According to r2SCAN+U, monoclinic Ag1 Cu16 La7 O32 in P2 (remark: the magnetic order is undecided) has a largest atomic moment of 0.61 μB, a magnetisation of 0.10 T, a size of the spin polarisation at Fermi level of 100 % and a lead of parallel spins over the best other order of 4 meV per magnetic atom.
At the r2SCAN+rVV10 level, tetragonal Ru1 Sb1 Sr1 in P4/nmm shows a shear modulus of 37 GPa and a Young's modulus of 94 GPa.